{"formula": "wurtzite AlN", "sg": "P63mc", "case": "Pd on Al's site, charge -3, no free-carrier scattering, 1e20 defects/cm³", "xc": "HSE06 (partly with r2SCAN force constants) + T-matrix and Boltzmann transport", "remark": "the same calculation in r2SCAN missed its lab check on dopants that give free carriers; from a small supercell, whose images affect the defect strongly; rough, as an atom is too loosely held to be harmonic", "avg. phonon-defect scattering rate (ΔM only, f = 2 THz) [ns⁻¹]": 1.4, "avg. phonon-defect scattering rate (ΔM only, f = 3 THz) [ns⁻¹]": 11, "avg. phonon-defect scattering rate (ΔM only, f = 4 THz) [ns⁻¹]": 88, "avg. phonon-defect scattering rate (ΔM only, f = 6 THz) [ns⁻¹]": 170, "avg. phonon-defect scattering rate (ΔM only, f = 8 THz) [ns⁻¹]": 60, "avg. phonon-defect scattering rate (ΔM only, f = 12 THz) [ns⁻¹]": 67}
{"formula": "near-interface V_Ga at SiO2/GaN(1-100)", "case": "GaN side of interface 2, d = 0.6 Å, NN = 3 N + 1 O", "xc": "TASK", "remark": "one site in one model; a metastable level in HSE06; includes a wider rearrangement of the stack; not converged with the cell's size; the same calculation in HSE06 missed its lab check", "energy of the 0/-1 transition level relative to the valence-band edge of GaN [eV]": 2.88}
{"formula": "Si(100)-(2×1), with one I on each dimer atom", "case": "etch step (*Si)2(*SiI)SiI + NH3(g) → (*Si)2(*SiI)Si(NH2) + HI(g) (NH3 replacing I), 1.18 nm² cell", "xc": "HSE06-D3(BJ)//r2SCAN+rVV10 with a ωB97M-V cluster correction", "remark": "r2SCAN+rVV10 missed its lab check on barriers; a higher saddle may lie on the way; includes the strain of a crowded layer", "ΔE‡ relative to the adsorbed reactants [eV]": 0.70, "energy of the transition state with respect to the infinitely separated reactants [eV]": 0.57, "ΔE‡_rev (from an intermediate) [eV]": 0.75}
{"formula": "(101) surface of α-cristobalite SiO2 with 4.9 Q³ silanols per nm²", "case": "reaction Al-O-H* + AlMe3 → Al-O-AlMe2* + CH4 (next cycle's ligand exchange; following O-H* + AlMe3 → O-AlMe2* + CH4 and then O-AlMe2* + H2O → O-AlMe(OH)* + CH4 and then O-AlMe(OH)* + H2O → O-Al(OH)2* + CH4; the grafted Al is bonded to one O and one OH of the surface), A_cell = 1.63 nm²", "xc": "HSE06-D3(BJ)//r2SCAN+rVV10", "remark": "the reference surface relaxed to a lower form; the starting fragment isn't quite the equation's", "calculated E_gap (thin slab, incl. surface states, before reaction) [eV]": 7.18, "vacuum-referenced highest occupied level of the unreacted slab [eV]": -8.50, "slab LUMO energy relative to vacuum before the reaction step [eV]": -1.32, "calculated band gap Eg of the thin slab with surface states at the transition-state geometry [eV]": 5.74, "calculated post-reaction bandgap of the thin slab with surface states included and any volatile product desorbed [eV]": 6.36, "top of the slab's occupied states referenced to vacuum after the step once any gaseous product has left [eV]": -7.51}
{"formula": "bare Co(0001)", "case": "surface Co atom (bonded to 9 Co, and to 2 C of the adsorbate; 0.3 Å above the adsorbate-free surface's top heavy atom) beside the adsorbed product of the step W(CO)5* → W(CO)4* + CO* (earlier: W(CO)6 dissociates at its bond to CO), coverage 1.19 per nm²", "xc": "RPBE ΔSCF on r2SCAN+rVV10 geometries", "remark": "its lab check passed, but had no case like this; its calibration, in a metal, may not carry over; the product may have lower forms; about the mean of a spin-split line", "binding energy of the Co 2p3/2 photoemission line (zero at the Fermi level, calibrated using one measured line) [eV]": 778.65}
{"formula": "interstitial H near the Ge(001)/HfO2 interface", "case": "7.0 Å from interface 1 into the Ge, upper Ge(001)–HfO2 interface, q = +1: bonded to 2 Ge, q = -1: bonded to 1 Ge", "xc": "r2SCAN meta-GGA", "remark": "one site in one model; the same calculation in HSE06 missed its lab check", "effective U for charge state 0 [eV]": -0.20}
{"formula": "single hydrogen atom at an oxygen vacancy site in amorphous In-Ga-Sn oxide, cation ratio In:Ga:Sn = 1:1:1", "case": "EF = CBM, chemical-potential references ½O2, ½H2", "xc": "r2SCAN meta-GGA", "remark": "a learned potential made the glass; not checked against measurements; some of its traps are shallow in r2SCAN, and may ionise in a larger cell; at some sites another trap is over 1 eV lower", "standard deviation of the defect formation energy across sites (q = -1) [eV]": 0.52}
{"formula": "amorphous In-Ga-O with In:Ga = 1:2", "case": "O atom (neighbours Ga at 1.82 Å (which has 4 O), In at 2.21 Å (7 O), In at 2.22 Å (5 O); 2.97 Å from the defect) at an O vacancy (charge 0; the missing O was bonded to 1 In and 2 Ga; nearest metals In at 1.7 Å, Ga at 1.8 Å, Ga at 2.8 Å, Ga at 3.1 Å and In at 3.3 Å)", "xc": "r2SCAN meta-GGA", "remark": "such values missed their lab check; a learned potential made the glass; includes a lasting rearrangement of the glass", "¹⁷O quadrupole coupling constant (C_Q) [MHz]": 2.80, "quadrupolar asymmetry": 0.43}
{"formula": "the reaction cyclo[C(CH3)(SiCl)CHCHCHCH]* → cyclo[C(CH3)(Si)CHCHCHCH]* + Cl* on Si-terminated HfSi(210) (axes b < c < a)", "xc": "harmonic transition-state theory on RPBE//rev-vdW-DF2", "log10 kf(200 °C) in s⁻¹": 10.8, "log10 kf(300 °C) in s⁻¹": 11.2, "log10 kf(400 °C) in s⁻¹": 11.4, "common logarithm of the rate constant of the back reaction in s⁻¹ per site, at 300 °C and unit coverages": 10.7}
{"formula": "Si2N2O", "sg": "Cmc21, #36", "case": "point defect Sc_Si, charge 0, spin 1/2, about C1 symmetry, nucleus: Si with 1 O at 1.61 Å and 3 N at 1.71 to 1.75 Å, 1.75 Å from the atom with the most spin", "xc": "HSE06 hybrid DFT", "remark": "the isotropic part lacks core polarization", "isotropic ²⁹Si hyperfine parameter A_iso [MHz]": 27.1, "silicon-29 dipolar hyperfine coupling constant (A∥ − A_iso)/2 [MHz]": 0.19}
{"formula": "surface reaction AlCl2_ads → AlCl_ads + Cl_ads on RuAl(110), Al/Ru termination", "xc": "r2SCAN+rVV10//rev-vdW-DF2", "remark": "this method puts whole depositions too far uphill; the slab's lower magnetic state isn't used", "ΔE_rxn (species adsorbed separately) [eV]": -0.18}
{"formula": "surface reaction AlH3I* → AlH2I* + H* on aluminum-terminated D023-ZrAl3(110)", "xc": "r2SCAN+rVV10//rev-vdW-DF2", "remark": "this method puts whole depositions too far uphill", "ΔE_rxn (species adsorbed separately) [eV]": -0.24}
{"formula": "TiSi", "sg": "Pnma, #62", "case": "rearranged defect that replaces one Ti with B", "xc": "PBEsol + defect scattering theory", "remark": "not checked against measurements; only the initial slope, as a whole at.% may add far less; less reliable, as a host atom has left its site", "average residual resistivity per at.% over crystal directions, dilute limit [μΩ cm per at.%]": 69.1}
{"formula": "cation-codoped polar orthorhombic ZrO2 containing Ca (3.12% of cation sites) and Nb (6.25% of cation sites)", "case": "0 GPa, one Zr29Nb2CaO64 quasirandom supercell, spatially uniform +P to −P switching, cross-plane oxygen motion through Pbcm", "xc": "r2SCAN meta-GGA", "remark": "the same calculation in r2SCAN+rVV10 missed its lab check; real films switch at far lower fields", "forward intrinsic coercive field (maximum-slope estimate from the switching path) [MV/cm]": 14.7, "intrinsic Ec from the steepest slope of the path (backward) [MV/cm]": 15.1}
{"formula": "the reaction Rh(EtCp)(CO)2* → Rh(cyclo[C(CHCH3)CHCHCHCH])(CO)2* + H* on Rh(111) precovered with 1.3 (EtCp) per nm²", "case": "1.57 nm² cell", "xc": "rev-vdW-DF2", "dTS(C-H), breaking bond [Å]": 1.55, "imaginary frequency of the transition state (magnitude, rigid slab) [cm⁻¹]": 922, "net Bader charge of the adsorbate at the transition state [e]": -0.37, "ZPE correction to the forward barrier [eV]": -0.18}
{"formula": "amorphous phase of In-Ga-Zn-O with 1:1:4 cation stoichiometry", "case": "Ga atom (bonded to 4 O; 3.70 Å from the defect) at an O vacancy (charge 0; the missing O was bonded to 3 Zn; nearest metals Zn at 1.6 Å, Zn at 1.7 Å, Zn at 2.1 Å, Zn at 3.0 Å and Zn at 3.0 Å)", "xc": "r2SCAN meta-GGA", "remark": "such values missed their lab check; a learned potential made the glass", "NQCC C_Q for Ga-71 [MHz]": -14.3, "quadrupolar asymmetry": 0.26}